CH3CH(CH2)CH3 adsorbed on Al-terminated θ-CuAl2(001) precovered with 8.2 N per nm², 1.46 nm² cell
functional: rev-vdW-DF2
remark: the surface itself rearranges; the layer rearranges into a higher form than its reference, and a lower one may exist; the layer has a lower arrangement that the search missed; the search may have missed a lower arrangement of the layer; may include a further rebuilding of the surface
net Bader charge on the adsorbate: -0.75 e
work function change on adsorption: -0.31 eV
highest harmonic wavenumber of the adsorbate: 3009 cm-1

clean beta-phase Ga<sub>2</sub>O<sub>3</sub>(010) substrate after C<sub>2</sub>H<sub>4</sub> adsorption, associative (non-dissociative) adsorption at 0.73 nm⁻²
functional: r2SCAN+rVV10
remark: the surface is metastable, as it has a lower form; a bond of the surface opens
net Bader charge on the adsorbate: 0.23 e
vacuum level shift on adsorption: -0.35 eV

Si<sub>3</sub>H<sub>8</sub>_ad on the CoSi(100) facet terminated by both Co and Si and already bearing Cl adatoms at an areal density of 8.5 nm⁻², surface cell area 1.17 nm²
functional: rev-vdW-DF2
remark: the surface itself rearranges; it may split as it lands
net Bader charge on the adsorbate: 0.01 e
work function change on adsorption: 0.02 eV
highest harmonic wavenumber of the adsorbate: 2166 cm-1

atomic I adsorbed on Si-terminated C54-TiSi2(111) precovered with 3.7 N(CH3)2 per nm², 1.36 nm² cell
functional: rev-vdW-DF2
net Bader charge on the adsorbate: -0.48 e
work function change on adsorption: 0.32 eV
highest harmonic wavenumber of the adsorbate: 88 cm-1

Cp adsorbed on Ir(111) precovered with 3.9 N per nm², 1.03 nm² cell
functional: rev-vdW-DF2
net Bader charge on the adsorbate: 0.02 e
work function change on adsorption: -1.04 eV
highest harmonic wavenumber of the adsorbate: 3114 cm-1

H<sub>2</sub>_ad on the Al<sub>3</sub>Sc(111) facet terminated by both Al and Sc and already bearing I adatoms at an areal density of 6.0 nm⁻², surface cell area 1.16 nm²
functional: rev-vdW-DF2
net Bader charge on the adsorbate: -0.01 e
work function change on adsorption: 0.00 eV
highest harmonic wavenumber of the adsorbate: 4276 cm-1

SiCl2F2 adsorbed on Ru/Si-terminated CsCl-type RuSi(110) precovered with 12.3 F per nm², 0.97 nm² cell
functional: rev-vdW-DF2
remark: the surface itself rearranges; the layer rearranges into a lower form than its reference; the layer has a lower arrangement that the search missed; may include a further rebuilding of the surface
net Bader charge on the adsorbate: 0.01 e
work function change on adsorption: -0.23 eV
highest harmonic wavenumber of the adsorbate: 928 cm-1

SiCl<sub>4</sub> adsorbed on Ni-terminated δ-Ni<sub>2</sub>Si(100) (axes b < a < c) precovered with 5.7 Cl per nm², surface cell area 1.05 nm²
functional: rev-vdW-DF2
net Bader charge on the adsorbate: 0.04 e
work function change on adsorption: -0.63 eV
highest harmonic wavenumber of the adsorbate: 612 cm-1

acetylacetone (enol) adsorbed on β-Si3N4(0001) with 6.0 Cl and 6.0 NH per nm², associative (non-dissociative) adsorption at 0.67 nm⁻²
functional: r2SCAN+rVV10
net Bader charge on the adsorbate: 0.00 e
vacuum level shift on adsorption: -0.35 eV

BCl<sub>3</sub> on the (001) face of fluorinated monoclinic ZrO<sub>2</sub> with 7.5 bridging F/nm², associative (non-dissociative) adsorption at 0.93 nm⁻²
functional: r2SCAN+rVV10
remark: partly dissociated, with a bond stretched by over 18%
net Bader charge on the adsorbate: 0.11 e
vacuum level shift on adsorption: 0.92 eV

octafluorocyclobutane adsorbed on GaN(0001), with OH on three in four of the top Ga atoms and H2O on the rest, associative (non-dissociative) adsorption at 0.95 nm⁻²
functional: r2SCAN+rVV10
remark: the slab has an unscreened polarization field; the surface is metastable, as it has a lower form
net Bader charge on the adsorbate: -0.03 e
vacuum level shift on adsorption: 0.00 eV

NiCp2 adsorbed on Si(111), with one H on each top Si atom, coverage 0.87 per nm², intact
functional: r2SCAN+rVV10
net Bader charge on the adsorbate: -0.01 e
vacuum level shift on adsorption: -0.11 eV
magnitude of the adsorbate's Hirshfeld spin moment: 1.98 μB

Al(CH<sub>3</sub>)<sub>2</sub>* on Al/Ni-terminated NiAl(110) bearing 2.4 pre-adsorbed 1-dimethylamino-2-propoxide (dmap) ligands per nm², 1.64 nm² cell, dmap: 1-dimethylamino-2-propoxide
functional: rev-vdW-DF2
remark: the layer rearranges into a higher form than its reference, and a lower one may exist; the layer has a lower arrangement that the search missed
net Bader charge on the adsorbate: 0.65 e
work function change on adsorption: 0.28 eV
highest harmonic wavenumber of the adsorbate: 2988 cm-1

C<sub>2</sub>H<sub>6</sub> on aminated m-HfO<sub>2</sub>(001) with 3.8 nm⁻² of bridging NH<sub>2</sub> and 3.8 nm⁻² of bridging OH, associative (non-dissociative) adsorption at 0.95 nm⁻²
functional: r2SCAN+rVV10
remark: the surface is metastable, as it has a lower form
net Bader charge on the adsorbate: -0.01 e
vacuum level shift on adsorption: -0.06 eV

WF<sub>6</sub> on clean GaP(110), associative (non-dissociative) adsorption at 0.80 nm⁻²
functional: r2SCAN+rVV10
net Bader charge on the adsorbate: -0.50 e
vacuum level shift on adsorption: 0.38 eV

CH<sub>3</sub>CH<sub>2</sub>OH(ads) on Ru(0001) at a preadsorbed p-cymene coverage of 0.6 nm⁻², 1.59 nm² cell, cymene: p-cymene
functional: rev-vdW-DF2
net Bader charge on the adsorbate: -0.02 e
work function change on adsorption: -0.34 eV
highest harmonic wavenumber of the adsorbate: 3388 cm-1

Ni(tmeda)(C2H5)Cl adsorbed on Ni(111), tmeda: tetramethylethylenediamine
functional: rev-vdW-DF2
remark: some starts fell apart, so it may be short-lived
net Bader charge on the adsorbate: -0.22 e
work function change on adsorption (one adsorbate per 1.32 nm²): -1.62 eV
highest harmonic wavenumber of the adsorbate: 3039 cm-1

CH2C(CH2)NCH adsorbed on Ni/Si-terminated NiSi(010) (axes b < a < c)
functional: rev-vdW-DF2
net Bader charge on the adsorbate: -1.88 e
work function change on adsorption (one adsorbate per 1.16 nm²): -0.59 eV
highest harmonic wavenumber of the adsorbate: 3151 cm-1

CF<sub>2</sub> on bare TiO<sub>2</sub> anatase (001), associative (non-dissociative) adsorption at 0.78 nm⁻²
functional: r2SCAN+rVV10
remark: the real surface's reconstruction is left out; the surface is metastable, as it has a lower form; at best metastable, as a reacted form is lower in r2SCAN+rVV10; a bond of the surface opens
net Bader charge on the adsorbate: 0.11 e
vacuum level shift on adsorption: 0.62 eV

CH3CHOH adsorbed on Mo(110) precovered with 8.9 Cl per nm², 1.12 nm² cell
functional: rev-vdW-DF2
remark: the layer rearranges into a higher form than its reference, and a lower one may exist; an adsorbed state may be short-lived
net Bader charge on the adsorbate: -0.37 e
work function change on adsorption: -0.19 eV
highest harmonic wavenumber of the adsorbate: 3289 cm-1

Hf(NH2)Cp adsorbed on Hf/N-terminated HfN(100)
functional: rev-vdW-DF2
net Bader charge on the adsorbate: -0.13 e
work function change on adsorption (one adsorbate per 1.03 nm²): 0.01 eV
highest harmonic wavenumber of the adsorbate: 3404 cm-1

SiH<sub>3</sub>(NiPr<sub>2</sub>) on OH/H-terminated Ge(100)-(2×1), one of each per dimer, with the OH groups all on one side of the dimer row, associative (non-dissociative) adsorption at 0.78 nm⁻²
functional: r2SCAN+rVV10
remark: at best metastable, as a reacted form is lower in r2SCAN+rVV10
net Bader charge on the adsorbate: 0.04 e
vacuum level shift on adsorption: -0.27 eV

Ta(CH<sub>3</sub>)<sub>3</sub>Cl<sub>2</sub>/Al-terminated Al<sub>3</sub>Ta(110) with an H precoverage of 17.2 nm⁻², surface cell area 1.4 nm²
functional: rev-vdW-DF2
remark: the surface itself rearranges; the layer rearranges into a higher form than its reference, and a lower one may exist; the search may have missed a lower arrangement of the layer; may include a further rebuilding of the surface
net Bader charge on the adsorbate: -0.21 e
work function change on adsorption: -0.13 eV
highest harmonic wavenumber of the adsorbate: 3015 cm-1

CH3CH2SH(ads) on the clean (110) face of IrO<sub>2</sub>, associative (non-dissociative) adsorption at 0.83 nm⁻²
functional: r2SCAN+rVV10
remark: the thin slab distorts; at best metastable, as a reacted form is lower in r2SCAN+rVV10
net Bader charge on the adsorbate: 0.43 e
work function change on adsorption: -1.10 eV

RhF<sub>4</sub> adsorbed on the Si-terminated (011) surface of MnP-type RhSi (axes b < a < c) with 7.6 F per nm² adsorbed beforehand, surface cell area 1.58 nm²
functional: rev-vdW-DF2
remark: the surface itself rearranges; an adsorbed state may be short-lived; the search may have missed a lower arrangement of the layer
net Bader charge on the adsorbate: -2.05 e
work function change on adsorption: -0.42 eV
highest harmonic wavenumber of the adsorbate: 533 cm-1

AlI<sub>3</sub>_ad on the CoAl(110) facet terminated by both Al and Co and already bearing Cl adatoms at an areal density of 6.6 nm⁻², surface cell area 0.91 nm²
functional: rev-vdW-DF2
remark: the layer rearranges into a higher form than its reference, and a lower one may exist
net Bader charge on the adsorbate: 0.63 e
work function change on adsorption: 0.32 eV
highest harmonic wavenumber of the adsorbate: 346 cm-1

HI adsorbed on Rh(111) precovered with 1.3 hfac per nm², 1.57 nm² cell, hfac: hexafluoroacetylacetonate
functional: rev-vdW-DF2
net Bader charge on the adsorbate: 0.29 e
work function change on adsorption: -0.33 eV
highest harmonic wavenumber of the adsorbate: 1971 cm-1

Ru(PF<sub>3</sub>)/RuAl(110) with mixed Al/Ru termination
functional: rev-vdW-DF2
net Bader charge on the adsorbate: -0.77 e
work function change on adsorption (one adsorbate per 1.01 nm²): 0.31 eV
highest harmonic wavenumber of the adsorbate: 812 cm-1

CC(O)CHC(CF)O* on Al/Cu-terminated η2-CuAl(001), Miller indices in the b < c < a setting
functional: rev-vdW-DF2
remark: the surface itself rearranges; some starts fell apart, so it may be short-lived
net Bader charge on the adsorbate: -4.06 e
work function change on adsorption (one adsorbate per 1.23 nm²): 0.69 eV
highest harmonic wavenumber of the adsorbate: 3076 cm-1

atomic C adsorbed on Si-terminated tetragonal MoSi2(112) precovered with 9.7 CO per nm², 1.24 nm² cell
functional: rev-vdW-DF2
remark: the surface itself rearranges; an adsorbed state may be short-lived; the layer has a lower arrangement that the search missed; may include a further rebuilding of the surface
net Bader charge on the adsorbate: -2.44 e
work function change on adsorption: -0.30 eV
highest harmonic wavenumber of the adsorbate: 824 cm-1

H<sub>2</sub>O<sub>2</sub> on the bare (111) surface of bixbyite In<sub>2</sub>O<sub>3</sub>, associative (non-dissociative) adsorption at 0.56 nm⁻²
functional: r2SCAN+rVV10
remark: at best metastable, as a reacted form is lower in r2SCAN+rVV10
net Bader charge on the adsorbate: -0.03 e
vacuum level shift on adsorption: -0.10 eV

Co(tmeda)(CH3)Cl adsorbed on Co(0001), tmeda: tetramethylethylenediamine
functional: rev-vdW-DF2
remark: some starts fell apart, so it may be short-lived
net Bader charge on the adsorbate: -0.36 e
work function change on adsorption (one adsorbate per 1.33 nm²): -1.63 eV